DFT results

When RaCd2Sb2 in P-3m1 is calculated with SCAN, the density of electronic states g(E) within roughly 0.2 eV on either side of the Fermi level is 0.045 states/eV per atom.

We ran LDA on In2Te in C2/m (-1.5% biaxial strain in the (001) plane) and found that its density of electronic states g(E) within roughly 0.2 eV on either side of the Fermi level is 0.360 states/eV per atom.

When TiRh3 in P63/mmc is calculated with HSE06, the density of electronic states g(E) within roughly 0.2 eV on either side of the Fermi level is 0.551 states/eV per atom.

When ZrTiAu in I4mm is calculated with PBEsol, the density of electronic states g(E) within roughly 0.2 eV on either side of the Fermi level is 0.611 states/eV per atom, the ⟨v_F⟩ is 3.286 10⁵ m/s, the Voigt–Reuss–Hill shear modulus is 51.73 GPa, the Hill Young's modulus E_H is 138.0 GPa, the c11 is 200.4 GPa and the c12 is 92.19 GPa.

When LaZr2Ir2 in I4/mmm (on the lattice of LaTa2Ir2) is calculated with vdW-DF2, the density of electronic states g(E) within roughly 0.2 eV on either side of the Fermi level is 0.753 states/eV per atom.

When Ba2AuCu in P4/mmm is calculated with LDA, the density of electronic states g(E) within roughly 0.2 eV on either side of the Fermi level is 0.853 states/eV per atom.

When TiSnTe4 in P3m1 (-0.75% biaxial strain in the (0001) plane) is calculated with r²SCAN+SOC, the density of electronic states g(E) within roughly 0.2 eV on either side of the Fermi level is 0.431 states/eV per atom.

We ran vdW-DF on NbPt2S3Se3 in P3m1 and found that its density of electronic states g(E) within roughly 0.2 eV on either side of the Fermi level is 0.300 states/eV per atom.

We ran LDA on TiGaN2 in R3m and found that its density of electronic states g(E) within roughly 0.2 eV on either side of the Fermi level is 0.387 states/eV per atom.

We ran HSE06 on LiAu5Al in P4/mmm and found that its density of electronic states g(E) within roughly 0.2 eV on either side of the Fermi level is 0.238 states/eV per atom.

We ran LDA (VWN) on A15 V3Ge in Pm-3n and found that its density of electronic states g(E) within roughly 0.2 eV on either side of the Fermi level is 1.581 states/eV per atom.

We ran PBEsol on LuCoSi in P4/nmm and found that its density of electronic states g(E) within roughly 0.2 eV on either side of the Fermi level is 0.760 states/eV per atom, its Voigt–Reuss–Hill shear modulus is 66.69 GPa, its Hill Young's modulus E_H is 168.4 GPa, its c11 is 205.2 GPa, its c12 is 68.98 GPa and its c13 is 95.29 GPa.

We ran MS-B86bl on HfTaZnGa in I-4m2 and found that its density of electronic states g(E) within roughly 0.2 eV on either side of the Fermi level is 0.550 states/eV per atom and its ⟨v_F⟩ is 4.855 10⁵ m/s.

We ran TPSS on CrB-type YSi (+1.5% biaxial strain in the (100) plane) and found that its density of electronic states g(E) within roughly 0.2 eV on either side of the Fermi level is 0.548 states/eV per atom and its ⟨v_F⟩ is 4.328 10⁵ m/s.

We ran vdW-DF3-opt2 on Ti4NiPd in P4/mmm and found that its density of electronic states g(E) within roughly 0.2 eV on either side of the Fermi level is 0.732 states/eV per atom.

When HfIr2Cu in I4/mmm (on the lattice of TaIr2Cu) is calculated with TM, the density of electronic states g(E) within roughly 0.2 eV on either side of the Fermi level is 0.718 states/eV per atom and the ⟨v_F⟩ is 3.927 10⁵ m/s.